GaCl2 [Pnna] was studied in r2SCAN+rVV10, where its electron effective mass m_e* along the b direction equals 0.79 m_0, its m_e*[100] equals 0.91 m_0 and its electron effective mass along c equals 1.3 m_0.
monoclinic Ca₃ScHf₂As₆ [C2/m] was studied in r²SCAN, where its electronic density of states N(E_F) with SO coupling equals 0.21 per eV per atom.
Within r2SCAN+U, cubic Ac₂CoMnO₆ [Fm3̄m] is found to have a principal EFG component V_zz at the Co site of 10.6 ×10²¹ V/m², a Co quadrupolar asymmetry parameter η_Q of 0.00, an absolute value of the nuclear quadrupole coupling constant of cobalt of 108 MHz, a position of the highest-frequency peak in the cobalt NQR spectrum of 23.2 MHz, a principal EFG component V_zz at the Mn site of -0.008 ×10²¹ V/m² and a Mn quadrupolar asymmetry parameter η_Q of 0.00.
Within r²SCAN, rhombohedral NaSr₃RhO₆ [R3̄c] is found to have a mean Bader basin volume V_Bader of Na of 7.9 Å3, a mean Bader basin volume V_Bader of Sr of 16.3 Å3, a mean Bader basin volume V_Bader of Rh of 10.0 Å3 and a mean Bader basin volume V_Bader of O of 14.4 Å3.
HfTi2Ni2Pd2As4 [Pm] was studied in r²SCAN, where its n(Hf 5d) per atom summed over filled states equals 3.2, its occupied Hf 5d band center relative to the Fermi level equals -3.28 eV, its n(Ti 3d) per atom summed over filled states equals 2.9, its occupied Ti 3d band center relative to the Fermi level equals -2.26 eV, its n(Ni 3d) per atom summed over filled states equals 8.9 and its occupied Ni 3d band center relative to the Fermi level equals -2.29 eV.
trigonal MgFeNpO₆ [P3̄1c] was studied in r2SCAN+U, where its energy above the convex hull equals 146 meV/atom, its ρ equals 6.66 g cm⁻³ and its ΔH_f (incl. SOC) equals -2.462 eV atom⁻¹.
orthorhombic ScCoGa₄ [Cmcm] was studied in r²SCAN, where its elastic constant C44 equals 42.6 GPa, its elastic constant C55 equals 66.9 GPa and its elastic constant C66 equals 44.8 GPa.
LaSnF7 [P21] was studied in r²SCAN, where its energy separation between the two highest valence bands equals 0.00 eV.
rhombohedral Mg₂TeI₂ [R3̄m] was studied in r2SCAN+rVV10, where its energy above the convex hull equals 16 meV/atom, its cohesive energy E_c equals 2.94 eV atom⁻¹, its ρ equals 4.61 g cm⁻³ and its ΔH_f (incl. SOC) equals -1.114 eV atom⁻¹.
Within r2SCAN+U, monoclinic NaMn(AsO₄)(CO₃) [P2₁] is found to have a formation energy from the elements of -1.7 eV atom⁻¹.
Mg3Hf2TaN6 [C2/m] was studied in r²SCAN, where its Drude plasma energy ħΩ_p equals 3.39 eV, its rms electron group velocity at E_F equals 5.63 ×10⁵ m/s, its figure of merit ρ_0λ equals 25.1 ×10⁻¹⁶ Ω m², its minimum plasma energy ħω_p equals 2.45 eV, its largest principal plasma frequency equals 4.28 eV and its resistivity–mean free path product along the best axis equals 16.3 ×10⁻¹⁶ Ω m².
ZnMn3O7 [R-3] was studied in r2SCAN+U+rVV10, where its hole effective mass in the ab plane equals 8.7 m_0 and its c-axis hole effective mass equals 5.7 m_0.